(101) surface of α-cristobalite SiO2 with 4.9 Q³ silanols per nm², reaction O-H* + GeCl4 + MeNH2 → O-GeCl3* + MeNH2·HCl (first ligand exchange), simulation box cross-sectional area: 1.63 nm2; r2SCAN+rVV10; E_HOMO (slab, vs. vacuum, before reaction): -8.31 eV; slab LUMO energy relative to vacuum before the reaction step: -1.60 eV; top of the slab's occupied states referenced to vacuum after the step once any gaseous product has left: -8.01 eV; post-reaction slab LUMO (vs. vacuum, any volatile product removed): -3.17 eV